Computed values

| Compound | System | Method | Remark | Mean length of the bonds involved in the stretch [Å] |
|---|---|---|---|---|
| β-Si3N4(0001) covered with NH2 (6.0 nm⁻²) and NH (6.0 nm⁻²) | band of the Mo-N stretch of N bonded to Mo and Si (mixed with the twist of NH2 bonded to two Si; one mode per cell) at the reacting site after the step N-H* + MoCl5 → N-MoCl4* + HCl, 1.5 nm² cell | rev-vdW-DF2 | the product may have lower forms | 1.737 |